formula & symmetry & case & method & result \\
\hline
cubic gallium arsenide GaAs & F-43m & Cr on Ga's site at the As core of the 90° Shockley partial, Burgers vector 1/6⟨112⟩, line along ⟨110⟩, glide plane (111), core structure: glide set, with the double-period reconstruction, one defect per 16.0 Å of line & DFT (r2SCAN) & Cr nearest-neighbour distance at the dislocation core (q = -1) 2.44 Å; net atomic charge of Cr at the dislocation core from Löwdin population analysis, charge state -1 0.82 e; Hirshfeld moment on the Cr atom at the dislocation core (q = -1) 3.65 Bohr magnetons; distance from the dislocation core center to the most stable site, q = -1 0.7 Å; Voronoi excess volume, before segregation, of its most favourable core site at charge -1 3.0 % \\
cubic Ir & Fm-3m & Cr on Ir's site at the 1/2⟨110⟩ 60° dislocation, b = 1/2⟨110⟩, line direction ⟨110⟩, slip plane (111), defect spacing of 8.1 Å along the line & DFT-PBEsol & nearest-neighbor distance of Cr in the bulk 2.66 Å; Lowdin charge of Cr, bulk 0.30 e \\
hexagonal Ti & P6$_3$/mmc & Cr on Ti's site at the prismatic ⟨a⟩ edge dislocation, 1/3⟨11-20⟩(1-100) slip system, line direction ξ = [0001], 1 defect per 9.2 Å of line length & DFT-PBEsol & nearest-neighbor distance of Cr in the bulk 2.79 Å; Lowdin charge of Cr, bulk 0.21 e; local magnetic moment of Cr in the bulk host (Hirshfeld partitioning) 1.98 Bohr magnetons \\
cubic Si & Fd-3m & interstitial Cr at the perfect 60° dislocation, Burgers vector 1/2⟨110⟩, line along ⟨110⟩, glide plane (111), core structure: glide set, with a 5/7 ring and its core atoms paired along the line, one defect per 15.4 Å of line & DFT (r2SCAN) & shortest interatomic distance from Cr in the bulk crystal (charge state +1) 2.47 Å; Löwdin atomic charge on Cr in the bulk (q = +1) 0.72 e; Hirshfeld μ(Cr), bulk site, charge state +1 3.52 Bohr magnetons \\
cubic Cu & Fm-3m & Cr on Cu's site at the 1/2⟨110⟩ edge dislocation, b = 1/2⟨110⟩, line direction ⟨112⟩, slip plane (111), defect spacing of 8.7 Å along the line & DFT-PBEsol & nearest-neighbor distance of Cr in the bulk 2.54 Å; Lowdin charge of Cr, bulk 0.04 e; local magnetic moment of Cr in the bulk host (Hirshfeld partitioning) 2.89 Bohr magnetons \\